Calculated properties

formula  space group  functional  exfoliation energy without dispersion correction [meV/Å²]
1T-ZrTe2  P-3m1  r2SCAN+rVV10  5.5